With HSE06 on r²SCAN geometries, we obtain for a Ga atom (bonded to 4 O; 3.63 Å from the defect) at interstitial H (charge -1; as H on metal; nearest metals Zn at 1.6 Å, In at 1.8 Å, In at 3.4 Å, In at 3.4 Å and Zn at 3.4 Å) in non-crystalline InGaZnO4 formed by cooling at 3 kelvin per picosecond (remark: such values missed their lab check; a learned potential made the glass; usually not the lowest form at this charge; includes a lasting rearrangement of the glass) a gallium-71 quadrupolar coupling C_Q of 23.4 MHz.
With r²SCAN+rVV10, we obtain for the etch step (*O)SiF3 + SF4(g) → *OSF3 + SiF4(g) (SF4 breaking the last Si-O back bond; once the site has reacted with 2 HF) on amorphous SiO2 with a surface OH density of 4.1 nm⁻² (reacting Si initially has nearest neighbors F at 1.56, 1.57 and 1.57 Å and O at 1.60 Å and loses its bond to the one at 1.60 Å, 1.45 nm² cell) (remark: this method missed its lab check on barriers; a better way to the gas may need less; one patch of a glass that a learned potential made; one site of one small amorphous model; the surface is metastable, as it has a lower form) a largest forward energy span between any two states of the reaction profile, including desorption of 0.80 eV.